First-principles data

Task: estimate the HSE06 hybrid DFT result for a C dangling bond (backed by three Si, a C adatom over a second-layer C) with added H near the interface of nitrided SiO2 on the polar faces of 4H-SiC (d = 0.4 Å into nitrided a-SiO2, interface 1 (4H-SiC Si face, (0001))) (remark: one site in one model; a lower structure may be missing; a nearby site is lower; a lower state of another sort isn't counted; this method missed its lab check).
Answer: binding energy (positive if bound) relative to interstitial H 4.9 Å into the 4H-SiC (Fermi level at the VBM of 4H-SiC) 0.73 eV